DFT results

r2SCAN+rVV10 run on As2SnTe3Y6 [C2/m, monoclinic] finished: bare conduction-electron plasma energy Ep = 3.56 eV, lowest bare plasma energy over all polarisations = 3.02 eV, lowest bulk plasmon energy = 15.70 eV, absorptance averaged over the solar spectrum in the opaque limit = 63 %, light transmittance τv of a 10 nm layer = 48 %, spectral extent of optical hyperbolicity = 0.06 eV
r2SCAN run on NiPt2Sc4 [R-3m, rhombohedral] finished: Sc 3d projected DOS at the Fermi level (states/eV per Sc atom) = 0.52, Ni 3d projected DOS at the Fermi level (states/eV per Ni atom) = 0.55, Pt 5d projected DOS at the Fermi level (states/eV per Pt atom) = 0.099
r2SCAN run on LaZn9Zr2 [R-3m, rhombohedral] finished: occupation n_3d per Zn atom = 10, EF-referenced center of mass of the occupied Zn 3d partial DOS = -7.45 eV
r2SCAN+rVV10 shifted to the HSE06 gap run on AcS4Sr2Tl [P2/m, monoclinic] finished: b-axis refractive index at 589 nm = 2.43, principal index of refraction at λ = 589 nm with vibration direction 54° from c = 2.44, real part of the refractive index at 589 nm with the electric field 36° off the a axis = 2.46